Computed values

| Compound | Space group | Case | Theory | Remark | Result |
|---|---|---|---|---|---|
| AlW4 | I4/m | - | HISS | - | calculated E_gap 0.0 eV |
| TaV2Mo3 | I4/mmm | - | DFT-HSE06 | - | volume per atom 15 A^3/atom |
| In2AsPS6 | Pmmm | - | DFT-r2SCAN | - | volume per atom 25 A^3/atom |
| Re6IrCo | P4/mmm | - | DFT-r2SCAN | - | volume per atom 14 A^3/atom |
| LiH3O2 | C2/m | +0.75% (001) biaxial strain | DFT (LDA) | doubtful | harmonic average of the effective mass of holes over crystal directions 2.734 m₀ |
| Rb2CaF2I2 | I4/mmm | - | PBEsol+D3 | - | harmonic average of the effective mass of holes over crystal directions 0.886 m₀; polycrystalline shear modulus in the Voigt-Reuss-Hill approximation 15.55 GPa; Hill-averaged Young's modulus 38.54 GPa; second-order elastic constant C11 52.06 GPa; second-order elastic constant C12 28.69 GPa |
| Pt3Ni2 | P-1 | spins ferromagnetic | DFT-r2SCAN | - | ΔEf -0.1 eV/atom |
| CeRuSbO | P4/nmm | in the unit cell of CeRuAsO | DFT-PBEsol | - | magnetic moment 0.1 μ_B/atom |
| Cr2MoTe6 | C2/m | - | r²SCAN+rVV10 | doubtful | ρ_calc 6.770 g/cm^3; mean nearest-neighbor separation 2.690 Å; length of lattice vector a 17.18 Å; unit cell dimension b 3.636 Å; unit cell dimension c 8.050 Å; β angle of the conventional unit cell 109.6 deg |
| MgCdHg2Te4 | I-42m | - | DFT-r2SCAN | - | ΘD (elastic) 152.2 K |
| Hf3Se5Te | R3 | - | rev-vdW-DF2 | doubtful: the gap is so narrow that the bands may be crossed or inverted | calculated smallest direct gap 0.983 eV |
| BaSr2Bi2O6 | I4/mmm | - | DFT-r2SCAN | - | effective mass of electrons 0.59 m₀ |